Calculated properties

A gold atom occupying a germanium lattice site (AuGe) in zinc-blende GeSi (ordered structure, +1 charge state) was studied in PBEsol (remark: rough, as its electronic state depends on the k-points), where its Au-Si bond length (4 nearest Si atoms) equals 2.40 angstrom.